Computed values

r2SCAN ΔSCF on r2SCAN+rVV10 geometries gives a surface Al atom (bonded to 3 O, and to C of the adsorbate; 0.8 Å below the adsorbate-free surface's top heavy atom) beside intact adsorbed CF2 on amorphous Al2O3 with 7.2 OH per nm² (coverage 0.90 per nm²) (remark: its lab check passed, but had no case like this; one small patch, and a learned potential made the glass; the surface is metastable, as it has a lower form; at best metastable, as a reacted form is lower; a bond of the surface opens) an Al 2p3/2 binding energy shift relative to the substrate peak of -0.40 eV, an Al 2p3/2 CLS in the initial-state approximation, relative to the substrate peak of -0.77 eV and a final-state contribution to the Al 2p3/2 core-level shift relative to the substrate peak of 0.37 eV.